Relaxed structures from a DFT study of the reaction O-H* + Ti(OiPr)4 → O-Ti(OiPr)3* + iPrOH (first ligand exchange) on hydroxylated monoclinic ZrO2(-111), with 4.5 bridging OH per nm²

They can include metastable forms, forms that only their symmetry keeps from distorting, and reference structures, such as a clean host or a free molecule. Many lattices were held, and may come from another functional. Learned potentials proposed many of the starting structures, and made any amorphous part.

A slab (12 C, 40 H, 82 O, 1 Ti and 36 Zr atoms), relaxed in r2SCAN+rVV10 with the first 45 atoms held:
171
Lattice="11.9703 0 0 -4.9808 11.1149 0 0 0 30" pbc="T T F"
H 0.136 2.003 6.001
H 6.455 5.707 6.001
H 0.808 9.414 6
H 7.439 2.71 6.131
H 1.79 6.416 6.131
H -3.862 10.115 6.135
O -0.314 2.757 6.399
O 6.005 6.461 6.4
O 0.357 10.167 6.4
O 7.946 3.331 6.665
O 2.297 7.037 6.664
O -3.355 10.739 6.665
O 10.665 0.424 7.316
O 5.014 4.129 7.315
O -0.636 7.834 7.316
O 4.15 0.677 7.63
O 8.146 0.699 7.563
Zr 9.684 2.355 7.648
O -1.501 4.382 7.631
O 2.496 4.404 7.561
Zr 4.033 6.059 7.648
O -3.154 8.109 7.562
O 4.819 8.087 7.63
Zr -1.617 9.764 7.648
Zr 3.741 2.632 8.046
Zr -1.91 6.337 8.046
Zr 4.411 10.042 8.046
Zr 6.226 0.108 8.101
Zr 0.575 3.813 8.1
Zr 6.894 7.518 8.101
O 1.75 2.014 8.175
O 8.07 5.719 8.178
O 2.42 9.424 8.178
Zr 0.501 0.4 8.405
Zr 6.821 4.106 8.405
Zr 1.17 7.811 8.405
O 5.89 2.14 8.743
O 0.24 5.845 8.743
O 6.559 9.55 8.743
O -0.659 2.231 9.026
O 5.661 5.936 9.027
O 0.01 9.641 9.027
O 8.57 3.07 9.241
O 2.919 6.775 9.241
O -2.731 10.48 9.24
O 3.801 3.006 9.983
O -1.863 6.708 9.988
O 4.467 10.432 9.999
O 6.695 0.19 10.323
O 1.021 3.898 10.304
O 7.35 7.594 10.336
O 0.24 0.318 10.546
O 6.574 4.016 10.546
O 0.915 7.731 10.546
Zr 5.572 2.023 10.842
Zr -0.097 5.734 10.838
Zr 6.21 9.458 10.885
O 4.25 0.469 11.022
O 4.916 7.872 11.031
O -1.412 4.168 11.059
Zr -0.271 2.337 11.169
Zr 6.041 6.034 11.164
Zr 0.393 9.756 11.162
Zr 8.619 3.53 11.287
Zr 2.967 7.255 11.255
Zr -2.683 10.971 11.254
O 9.748 1.73 11.443
O 4.086 5.433 11.388
O -1.566 9.14 11.408
Zr 8.46 0.146 11.622
Zr 2.774 3.866 11.565
Zr -2.883 7.575 11.585
O 1.79 1.881 11.86
O 8.108 5.538 11.931
O 2.459 9.293 11.903
O 7.299 1.98 12.123
O 1.636 5.687 12.092
O -3.999 9.418 12.113
O 4.571 2.937 12.421
O -1.108 6.623 12.425
O 5.221 10.303 12.493
O -0.213 2.815 13.187
O 6.081 6.481 13.193
O 0.436 10.217 13.181
O 3.298 7.295 13.369
O -2.324 11.08 13.394
O 8.957 3.587 13.556
O 2.46 3.754 13.662
O -3.227 7.473 13.684
O 8.177 0.091 13.765
Zr 1.527 1.787 14.021
Zr 2.163 9.174 14.011
Zr 7.825 5.47 14.06
O 0.243 0.188 14.298
Zr 2.133 5.78 14.314
O 0.935 7.603 14.323
Zr -3.558 9.51 14.319
Zr 7.702 2.031 14.39
Zr 4.575 3.246 14.368
Zr -1.076 7.01 14.354
O 6.605 3.857 14.508
Zr 5.268 10.658 14.554
O 5.743 1.447 14.659
Zr -1.199 3.68 14.804
O 0.17 5.245 14.755
O 4.184 5.212 14.799
Zr 4.946 7.21 14.762
O -1.474 8.947 14.792
Zr -0.701 10.96 14.769
O 6.501 8.899 14.862
O 3.971 9.07 14.987
O 3.321 1.765 15.132
O -2.342 5.515 15.087
O 9.88 1.628 15.182
O 0.561 2.704 15.659
O 6.703 6.349 15.77
O 1.096 10.067 15.757
O 2.983 6.805 16.041
O -2.687 10.532 16.038
H 7.171 7.105 16.149
H 1.642 10.785 16.115
H 2.508 7.556 16.418
H 1.811 0.137 16.461
O 7.821 1.69 16.493
H 0.318 2.164 16.453
O 5.006 10.747 16.783
O 10.094 3.497 16.896
H 5.266 8.746 16.992
H 7.09 1.85 17.094
Ti 9.821 1.538 17.218
H -1.142 6.269 17.192
H 8.445 5.617 17.285
H 2.274 2.081 17.49
H 2.874 9.406 17.456
H 0.123 5.084 17.571
C 5.016 9.598 17.638
O -0.329 1.469 17.802
C -0.835 5.492 17.899
C -1.901 4.411 18.011
H 7.929 4.208 18.21
C 8.68 5 18.151
C 3.641 9.361 18.232
H 7.068 9.898 18.251
C 1.963 1.761 18.489
H 2.12 0.681 18.583
H 6.599 0.498 18.726
H 0.39 3.195 18.657
H 3.601 8.375 18.705
C 6.093 9.691 18.7
C 0.506 2.106 18.764
O 9.059 1.552 18.86
H -1.68 3.812 18.905
H -0.697 5.969 18.874
H 6.386 2.26 18.969
H 3.416 10.115 18.989
H 8.614 5.614 19.055
H 2.608 2.262 19.218
H 6.144 8.742 19.244
C 6.71 1.322 19.436
H 5.864 10.489 19.409
C 8.148 1.44 19.927
C 0.123 1.709 20.182
H 6.04 1.132 20.279
H 11.019 1.811 20.337
H 0.405 0.671 20.376
H 8.032 3.549 20.393
H 8.406 0.516 20.47
H 0.647 2.345 20.902
C 8.304 2.613 20.886
H 9.331 2.696 21.246
H 7.649 2.475 21.751

A slab (12 C, 40 H, 82 O, 1 Ti and 36 Zr atoms), relaxed in r2SCAN+rVV10 with the first 45 atoms held:
171
Lattice="11.9703 0 0 -4.9808 11.1149 0 0 0 30" pbc="T T F"
H 0.136 2.003 6.001
H 6.455 5.707 6.001
H 0.808 9.414 6
H 7.439 2.71 6.131
H 1.79 6.416 6.131
H -3.862 10.115 6.135
O -0.314 2.757 6.399
O 6.005 6.461 6.4
O 0.357 10.167 6.4
O 7.946 3.331 6.665
O 2.297 7.037 6.664
O -3.355 10.739 6.665
O 10.665 0.424 7.316
O 5.014 4.129 7.315
O -0.636 7.834 7.316
O 4.15 0.677 7.63
O 8.146 0.699 7.563
Zr 9.684 2.355 7.648
O -1.501 4.382 7.631
O 2.496 4.404 7.561
Zr 4.033 6.059 7.648
O -3.154 8.109 7.562
O 4.819 8.087 7.63
Zr -1.617 9.764 7.648
Zr 3.741 2.632 8.046
Zr -1.91 6.337 8.046
Zr 4.411 10.042 8.046
Zr 6.226 0.108 8.101
Zr 0.575 3.813 8.1
Zr 6.894 7.518 8.101
O 1.75 2.014 8.175
O 8.07 5.719 8.178
O 2.42 9.424 8.178
Zr 0.501 0.4 8.405
Zr 6.821 4.106 8.405
Zr 1.17 7.811 8.405
O 5.89 2.14 8.743
O 0.24 5.845 8.743
O 6.559 9.55 8.743
O -0.659 2.231 9.026
O 5.661 5.936 9.027
O 0.01 9.641 9.027
O 8.57 3.07 9.241
O 2.919 6.775 9.241
O -2.731 10.48 9.24
O 3.796 3.007 9.982
O -1.863 6.701 9.988
O 4.465 10.434 9.998
O 6.69 0.184 10.32
O 1.021 3.895 10.303
O 7.351 7.591 10.335
O 0.243 0.32 10.544
O 6.571 4.019 10.544
O 0.917 7.731 10.547
Zr 5.573 2.024 10.844
Zr -0.095 5.73 10.836
Zr 6.211 9.456 10.873
O 4.251 0.469 11.028
O 4.917 7.871 11.032
O -1.408 4.165 11.078
Zr -0.269 2.337 11.172
Zr 6.04 6.03 11.162
Zr 0.393 9.755 11.163
Zr 8.614 3.52 11.295
Zr 2.967 7.257 11.255
Zr -2.682 10.973 11.252
O 9.755 1.728 11.446
O 4.084 5.434 11.385
O -1.569 9.14 11.406
Zr 8.449 0.159 11.625
Zr 2.774 3.866 11.568
Zr -2.883 7.574 11.581
O 1.788 1.88 11.872
O 8.111 5.53 11.936
O 2.462 9.297 11.906
O 7.3 1.982 12.097
O 1.634 5.684 12.094
O -3.998 9.423 12.11
O 4.565 2.946 12.422
O -1.101 6.63 12.418
O 5.225 10.303 12.476
O -0.202 2.81 13.202
O 6.081 6.466 13.191
O 0.428 10.197 13.185
O 3.295 7.288 13.364
O -2.318 11.088 13.398
O 8.948 3.576 13.587
O 2.454 3.751 13.673
O -3.228 7.476 13.672
O 8.184 0.1 13.767
Zr 1.529 1.786 14.036
Zr 2.16 9.185 14.014
Zr 7.823 5.46 14.063
O 0.26 0.18 14.308
Zr 2.14 5.786 14.316
Zr -1.069 7.021 14.343
O 0.942 7.605 14.34
Zr -3.54 9.507 14.306
Zr 4.567 3.243 14.372
Zr 7.671 2.019 14.488
O 6.592 3.856 14.528
Zr 5.286 10.623 14.51
O 5.714 1.434 14.605
Zr -1.2 3.71 14.784
O 0.174 5.246 14.753
O 4.177 5.213 14.801
Zr 4.949 7.199 14.756
O -1.475 8.947 14.787
O 6.512 8.889 14.841
Zr -0.698 10.963 14.78
O 3.982 9.058 14.959
O 9.953 1.607 15.14
O -2.334 5.542 15.073
O 3.31 1.769 15.156
O 0.535 2.693 15.715
O 6.701 6.353 15.769
O 1.108 10.083 15.765
O 2.996 6.82 16.047
O -2.653 10.534 16.043
H 7.165 7.115 16.14
H 1.641 10.798 16.153
H 2.522 7.581 16.405
H 1.879 0.165 16.46
O 7.814 1.63 16.489
H 0.274 2.185 16.503
O 4.987 10.726 16.738
O 9.955 3.505 16.795
Ti 9.636 1.526 17
H 4.983 8.712 16.952
H -1.078 6.178 17.229
H 8.487 5.786 17.3
H 7.27 9.606 17.481
H 0.075 4.89 17.619
C 5.112 9.592 17.596
H 1.908 1.828 17.837
C -0.864 5.359 17.922
H 7.795 4.332 18.018
C 9.958 4.36 17.95
O 11.195 1.549 18.081
C 8.615 5.05 18.091
H 3.02 9.66 18.11
H 7.603 1.743 18.196
C 6.484 9.508 18.234
C 3.987 9.558 18.612
H 6.595 8.537 18.729
H 1.524 0.413 18.849
C 1.518 1.505 18.808
O 8.36 1.704 18.829
H 10.102 3.701 18.815
H 0.175 3.152 18.943
H -0.733 5.794 18.918
C 0.115 2.057 19.046
H 6.617 10.297 18.973
H 8.553 5.557 19.06
H 4 8.608 19.153
H 4.1 10.371 19.334
H 2.204 1.884 19.572
H 5.85 1.335 19.729
H 1.763 10.916 19.76
C 6.639 0.775 20.242
C 7.94 1.552 20.201
H 7.022 3.495 20.378
C -0.376 1.748 20.454
H 11.513 0.667 20.607
H 10.614 2.195 20.625
H 8.737 0.978 20.687
H 8.745 3.478 20.779
C 7.814 2.913 20.858
H 0.316 2.15 21.2
H 6.321 0.618 21.276
H 7.567 2.799 21.917

A slab (12 C, 40 H, 82 O, 1 Ti and 36 Zr atoms), relaxed in r2SCAN+rVV10 with the first 45 atoms held:
171
Lattice="11.9703 0 0 -4.9808 11.1149 0 0 0 30" pbc="T T F"
H 0.136 2.003 6.001
H 6.455 5.707 6.001
H 0.808 9.414 6
H 7.439 2.711 6.131
H 1.79 6.416 6.131
H -3.862 10.115 6.135
O -0.314 2.757 6.399
O 6.005 6.461 6.4
O 0.357 10.167 6.4
O 7.946 3.331 6.665
O 2.297 7.037 6.664
O -3.355 10.739 6.665
O 10.665 0.424 7.316
O 5.014 4.129 7.315
O -0.636 7.834 7.316
O 4.149 0.677 7.63
O 8.146 0.699 7.563
Zr 9.684 2.355 7.648
O -1.501 4.382 7.631
O 2.496 4.404 7.561
Zr 4.033 6.059 7.648
O -3.155 8.109 7.562
O 4.819 8.087 7.63
Zr -1.617 9.764 7.648
Zr 3.741 2.632 8.046
Zr -1.91 6.337 8.046
Zr 4.411 10.042 8.046
Zr 6.226 0.108 8.101
Zr 0.575 3.813 8.1
Zr 6.894 7.518 8.101
O 1.751 2.014 8.175
O 8.07 5.719 8.178
O 2.42 9.424 8.178
Zr 0.501 0.4 8.405
Zr 6.821 4.106 8.405
Zr 1.17 7.811 8.405
O 5.89 2.14 8.743
O 0.24 5.845 8.743
O 6.559 9.55 8.743
O -0.659 2.231 9.026
O 5.661 5.936 9.027
O 0.01 9.641 9.027
O 8.57 3.07 9.241
O 2.919 6.775 9.241
O -2.731 10.48 9.241
O 3.788 3.004 9.988
O -1.853 6.729 9.998
O 4.471 10.416 9.984
O 6.673 0.193 10.304
O 1.029 3.888 10.335
O 7.365 7.601 10.321
O 0.254 0.311 10.546
O 6.566 4.026 10.547
O 0.911 7.73 10.546
Zr 5.555 2.029 10.838
Zr 6.244 9.433 10.843
Zr -0.114 5.752 10.883
O -1.407 4.166 11.03
O 4.921 7.881 11.023
O 4.239 0.464 11.055
Zr -0.282 2.329 11.159
Zr 6.045 6.053 11.161
Zr 0.403 9.748 11.17
Zr 8.614 3.549 11.257
Zr 2.967 7.265 11.255
Zr -2.678 10.94 11.286
O 9.735 1.728 11.385
O 4.086 5.435 11.408
O -1.55 9.142 11.442
Zr 8.426 0.161 11.567
Zr 2.768 3.872 11.583
Zr -2.839 7.56 11.621
O 1.789 1.832 11.926
O 8.111 5.589 11.901
O 2.458 9.292 11.865
O 7.285 1.98 12.097
O 1.652 5.713 12.107
O -4.001 9.39 12.125
O 4.545 2.915 12.423
O 5.242 10.349 12.424
O -1.1 6.6 12.488
O -0.239 2.769 13.19
O 6.09 6.516 13.179
O 0.452 10.24 13.191
O 8.952 3.588 13.368
O 3.327 7.374 13.395
O -2.348 10.991 13.554
O 8.108 0.047 13.666
O 2.424 3.769 13.679
O -3.119 7.503 13.763
Zr 1.503 1.763 14.047
Zr 7.819 5.47 14.009
Zr 2.192 9.2 14.024
Zr 7.782 2.07 14.32
Zr 4.585 3.306 14.349
O 6.59 3.896 14.306
Zr 2.091 5.801 14.314
O 0.911 7.601 14.286
Zr -3.597 9.436 14.398
Zr 5.244 10.652 14.372
O 0.289 0.148 14.526
Zr -1.051 6.959 14.551
O 6.412 8.855 14.659
O 5.821 1.548 14.799
O 9.837 1.504 14.797
Zr -1.372 3.507 14.759
O 0.179 5.197 14.847
O 4.182 5.24 14.789
Zr 4.952 7.251 14.765
Zr -0.542 11.084 14.817
O -2.346 5.367 14.983
O 3.312 1.806 15.061
O 3.988 9.171 15.134
O -1.423 9.046 15.194
O 1.212 10.107 15.663
O 0.39 2.648 15.758
O 6.747 6.353 15.754
O 8.642 3.1 16.037
O 2.949 6.811 16.037
H 7.298 7.061 16.125
H 0.878 3.366 16.178
H 8.168 3.848 16.421
H 2.459 7.525 16.463
O -3.494 9.027 16.501
H 0.966 9.559 16.451
O -1.296 7.045 16.77
O -1.307 10.931 16.927
H -0.997 5.048 16.97
H 1.171 0.71 17.062
H 7.737 9.174 17.097
H 3.411 1.817 17.186
Ti -1.5 8.945 17.247
H 8.565 5.619 17.355
H 2.962 9.366 17.452
C -1.285 5.889 17.616
C 3.218 0.907 17.759
O 0.322 8.898 17.798
C 1.722 0.815 17.997
C 9.298 5.627 18.163
H 0.748 6.21 18.273
H 1.368 1.728 18.484
C 2.633 9.098 18.46
H 1.135 10.62 18.548
H 2.733 8.016 18.596
H -3.492 11.087 18.647
H 9.265 4.665 18.682
C -0.234 5.998 18.703
C 1.199 9.537 18.722
H 5.045 1.18 18.893
H 9.02 6.414 18.864
O -2.248 8.889 18.895
H 7.018 9.514 18.918
C 3.983 0.995 19.065
H 7.29 7.759 19.066
H 3.305 9.592 19.17
H -0.185 5.053 19.253
H -0.483 6.798 19.403
C 7.391 8.722 19.575
H 3.872 0.08 19.651
H 3.588 1.829 19.654
C -3.132 8.968 19.992
C 0.81 9.236 20.16
H -0.245 9.444 20.334
H 0.999 8.185 20.395
H -3.055 9.993 20.388
H 6.745 8.709 20.457
H -2.843 6.97 20.805
H 1.403 9.853 20.841
C -2.706 8.012 21.1
H -1.657 8.161 21.361
H -3.311 8.195 21.992

A slab (12 C, 40 H, 82 O, 1 Ti and 36 Zr atoms), relaxed in r2SCAN+rVV10 with the first 45 atoms held:
171
Lattice="11.9703 0 0 -4.9808 11.1149 0 0 0 30" pbc="T T F"
H 0.136 2.003 6.001
H 6.455 5.707 6.001
H 0.808 9.414 6
H 7.439 2.711 6.131
H 1.79 6.416 6.131
H -3.862 10.115 6.135
O -0.314 2.757 6.399
O 6.005 6.461 6.4
O 0.357 10.167 6.4
O 7.946 3.331 6.665
O 2.297 7.037 6.664
O -3.355 10.739 6.665
O 10.665 0.424 7.316
O 5.014 4.129 7.315
O -0.636 7.834 7.316
O 4.149 0.677 7.63
O 8.146 0.699 7.563
Zr 9.684 2.355 7.648
O -1.501 4.382 7.631
O 2.496 4.404 7.561
Zr 4.033 6.059 7.648
O -3.155 8.109 7.562
O 4.819 8.087 7.63
Zr -1.617 9.764 7.648
Zr 3.741 2.632 8.046
Zr -1.91 6.337 8.046
Zr 4.411 10.042 8.046
Zr 6.226 0.108 8.101
Zr 0.575 3.813 8.1
Zr 6.894 7.518 8.101
O 1.751 2.014 8.175
O 8.07 5.719 8.178
O 2.42 9.424 8.178
Zr 0.501 0.4 8.405
Zr 6.821 4.106 8.405
Zr 1.17 7.811 8.405
O 5.89 2.14 8.743
O 0.24 5.845 8.743
O 6.559 9.55 8.743
O -0.659 2.231 9.026
O 5.661 5.936 9.027
O 0.01 9.641 9.027
O 8.57 3.07 9.241
O 2.919 6.775 9.241
O -2.731 10.48 9.241
O 3.788 3.001 9.987
O -1.853 6.729 9.998
O 4.469 10.416 9.984
O 6.673 0.192 10.305
O 1.028 3.889 10.335
O 7.365 7.601 10.321
O 0.252 0.311 10.545
O 6.566 4.025 10.547
O 0.912 7.731 10.545
Zr 5.556 2.028 10.838
Zr 6.242 9.434 10.843
Zr -0.115 5.753 10.883
O -1.407 4.167 11.031
O 4.921 7.88 11.022
O 4.242 0.462 11.062
Zr -0.283 2.329 11.159
Zr 6.046 6.052 11.161
Zr 0.403 9.747 11.173
Zr 8.614 3.548 11.258
Zr 2.968 7.268 11.253
Zr -2.678 10.94 11.286
O 9.734 1.727 11.385
O 4.086 5.436 11.408
O -1.549 9.142 11.442
Zr 8.425 0.16 11.57
Zr 2.768 3.872 11.58
Zr -2.84 7.561 11.62
O 1.788 1.832 11.924
O 8.112 5.589 11.9
O 2.457 9.292 11.869
O 7.284 1.978 12.1
O 1.653 5.716 12.107
O -4.002 9.391 12.12
O 4.545 2.915 12.419
O 5.239 10.347 12.426
O -1.098 6.606 12.486
O -0.243 2.767 13.189
O 6.09 6.512 13.18
O 0.456 10.225 13.203
O 8.951 3.586 13.368
O 3.33 7.378 13.393
O -2.348 10.987 13.552
O 8.106 0.047 13.671
O 2.421 3.768 13.672
O -3.121 7.506 13.76
Zr 1.498 1.762 14.045
Zr 7.816 5.468 14.008
Zr 2.196 9.196 14.033
Zr 7.782 2.073 14.327
Zr 4.584 3.302 14.345
O 6.588 3.892 14.304
Zr 2.094 5.799 14.302
O 0.916 7.597 14.299
Zr -3.6 9.44 14.389
Zr 5.24 10.655 14.374
O 0.282 0.149 14.512
Zr -1.051 6.96 14.55
O 6.409 8.855 14.66
O 5.82 1.544 14.808
O 9.828 1.507 14.807
Zr -1.371 3.512 14.759
O 0.178 5.195 14.829
O 4.181 5.234 14.779
Zr 4.954 7.252 14.769
Zr -0.541 11.08 14.818
O 3.306 1.804 15.049
O -2.347 5.374 14.972
O 3.988 9.173 15.144
O -1.437 9.042 15.201
O 1.217 10.091 15.688
O 0.381 2.64 15.758
O 6.751 6.345 15.759
O 8.648 3.127 16.04
O 2.985 6.822 16.023
H 7.313 7.04 16.136
H 0.87 3.338 16.209
H 8.185 3.888 16.412
H 2.522 7.555 16.445
O -3.501 9.094 16.496
H 0.995 9.592 16.506
O -1.293 7.026 16.781
H -1.237 5.005 16.892
O -1.251 10.941 16.909
H 3.826 1.845 17.123
H 7.71 9.255 17.063
H 1.416 0.97 17.233
Ti -1.507 8.947 17.244
H 1.057 5.907 17.361
C -1.098 5.85 17.579
C 3.53 0.991 17.737
H 2.941 9.123 17.719
O 0.256 8.879 17.897
C 2.064 1.16 18.09
C 0.307 5.756 18.14
H 8.816 5.772 18.207
H 1.884 2.188 18.423
H 7.334 7.518 18.535
H 0.449 4.763 18.579
C -2.156 5.715 18.649
H 5.457 1.058 18.718
H 2.541 7.656 18.653
C 2.54 8.75 18.667
H 1.784 0.499 18.911
H 0.468 6.501 18.918
O -2.364 8.942 18.855
C 1.144 9.299 18.924
H 1.213 10.391 18.881
C 4.399 0.997 18.978
H -4.139 9.952 18.977
H -2.054 4.744 19.143
H -2.054 6.504 19.396
C 7.485 7.926 19.538
H 3.216 9.081 19.462
C -3.594 9.161 19.517
H 4.223 0.108 19.588
H 4.15 1.878 19.578
H 6.507 8.196 19.947
H 7.91 7.138 20.163
C 0.623 8.903 20.297
H 0.693 7.822 20.45
H -0.422 9.193 20.415
C -3.308 9.655 20.927
H -2.693 10.557 20.91
H 1.217 9.393 21.075
H -2.773 8.882 21.488
H -4.241 9.881 21.451

A slab (12 C, 40 H, 82 O, 1 Ti and 36 Zr atoms), relaxed in r2SCAN+rVV10 with the first 45 atoms held:
171
Lattice="11.9703 0 0 -4.9808 11.1149 0 0 0 30" pbc="T T F"
H 0.136 2.003 6.001
H 6.455 5.707 6.001
H 0.808 9.414 6
H 7.439 2.711 6.131
H 1.79 6.416 6.131
H -3.862 10.115 6.135
O -0.314 2.757 6.399
O 6.005 6.461 6.4
O 0.357 10.167 6.4
O 7.946 3.331 6.665
O 2.297 7.037 6.664
O -3.355 10.739 6.665
O 10.665 0.424 7.316
O 5.014 4.129 7.315
O -0.636 7.834 7.316
O 4.149 0.677 7.63
O 8.146 0.699 7.563
Zr 9.684 2.355 7.648
O -1.501 4.382 7.631
O 2.496 4.404 7.561
Zr 4.033 6.059 7.648
O -3.155 8.109 7.562
O 4.819 8.087 7.63
Zr -1.617 9.764 7.648
Zr 3.741 2.632 8.046
Zr -1.91 6.337 8.046
Zr 4.411 10.042 8.046
Zr 6.226 0.108 8.101
Zr 0.575 3.813 8.1
Zr 6.894 7.518 8.101
O 1.751 2.014 8.175
O 8.07 5.719 8.178
O 2.42 9.424 8.178
Zr 0.501 0.4 8.405
Zr 6.821 4.106 8.405
Zr 1.17 7.811 8.405
O 5.89 2.14 8.743
O 0.24 5.845 8.743
O 6.559 9.55 8.743
O -0.659 2.231 9.026
O 5.661 5.936 9.027
O 0.01 9.641 9.027
O 8.57 3.07 9.241
O 2.919 6.775 9.241
O -2.731 10.48 9.241
O 3.788 3.002 9.987
O -1.853 6.729 9.998
O 4.47 10.415 9.984
O 6.673 0.193 10.305
O 1.029 3.888 10.335
O 7.365 7.601 10.321
O 0.253 0.31 10.546
O 6.566 4.026 10.547
O 0.911 7.73 10.546
Zr 5.555 2.028 10.838
Zr 6.244 9.434 10.843
Zr -0.114 5.753 10.884
O -1.407 4.167 11.031
O 4.921 7.88 11.024
O 4.241 0.463 11.059
Zr -0.282 2.329 11.159
Zr 6.045 6.053 11.162
Zr 0.403 9.747 11.172
Zr 8.614 3.549 11.257
Zr 2.968 7.266 11.254
Zr -2.678 10.939 11.287
O 9.734 1.728 11.384
O 4.086 5.436 11.408
O -1.549 9.141 11.442
Zr 8.426 0.161 11.568
Zr 2.768 3.872 11.582
Zr -2.84 7.56 11.621
O 1.789 1.831 11.925
O 8.111 5.59 11.902
O 2.457 9.292 11.866
O 7.285 1.979 12.098
O 1.652 5.715 12.107
O -4.001 9.39 12.124
O 4.546 2.916 12.422
O 5.241 10.349 12.425
O -1.1 6.604 12.489
O -0.241 2.766 13.188
O 6.088 6.512 13.182
O 0.453 10.232 13.197
O 8.951 3.59 13.368
O 3.327 7.375 13.395
O -2.349 10.988 13.555
O 8.107 0.046 13.667
O 2.423 3.768 13.676
O -3.122 7.503 13.764
Zr 1.5 1.762 14.045
Zr 7.817 5.47 14.012
Zr 2.193 9.198 14.028
Zr 7.781 2.07 14.321
Zr 4.584 3.304 14.348
O 6.589 3.894 14.307
Zr 2.091 5.801 14.309
O 0.911 7.6 14.293
Zr -3.6 9.437 14.397
Zr 5.242 10.652 14.372
O 0.286 0.147 14.523
Zr -1.054 6.962 14.553
O 6.409 8.854 14.659
O 5.821 1.546 14.801
O 9.833 1.505 14.796
Zr -1.374 3.51 14.757
O 0.177 5.197 14.825
O 4.18 5.237 14.787
Zr 4.952 7.25 14.769
Zr -0.54 11.083 14.818
O -2.348 5.37 14.989
O 3.309 1.804 15.057
O 3.987 9.171 15.139
O -1.434 9.041 15.199
O 1.214 10.099 15.673
O 0.381 2.647 15.754
O 6.75 6.351 15.759
O 8.644 3.107 16.035
O 2.962 6.815 16.033
H 7.301 7.056 16.135
H 0.879 3.341 16.202
H 8.176 3.861 16.414
H 2.485 7.54 16.455
O -3.5 9.059 16.506
H 0.978 9.574 16.475
O -1.292 7.041 16.786
H -0.866 5.065 16.863
O -1.254 10.94 16.928
H 1.3 0.859 17.065
H 7.736 9.253 17.095
H 3.613 1.842 17.182
Ti -1.497 8.958 17.248
H 2.956 9.289 17.549
H 8.681 5.627 17.562
C -1.143 5.853 17.574
C 3.354 0.95 17.758
O 0.296 8.898 17.844
C 1.86 0.942 17.996
H 0.935 6.205 18.056
C 9.522 5.449 18.237
H 1.55 1.869 18.489
H 9.547 4.383 18.481
C 2.603 8.995 18.542
H 1.603 0.109 18.646
C 0 5.958 18.563
H 2.665 7.907 18.642
H 1.163 10.564 18.644
C 1.182 9.477 18.796
H 5.185 1.13 18.909
O -2.319 8.875 18.871
H 7.035 9.803 18.98
C 4.114 0.994 19.069
H 0.117 4.998 19.076
H 8.114 7.562 19.128
H -2.611 6.001 19.161
H -0.202 6.729 19.308
H 3.28 9.442 19.278
H 3.947 0.085 19.653
H 3.754 1.845 19.655
C -3.393 8.402 19.664
C 7.495 9.445 19.906
C 0.75 9.165 20.221
H -0.322 9.321 20.35
H -4.08 10.309 20.447
H 0.978 8.127 20.476
H 6.703 8.996 20.512
H -2.024 7.198 20.843
H 1.286 9.812 20.922
C -2.836 7.912 20.994
H 8.35 7.431 21.584
H -2.442 8.758 21.565
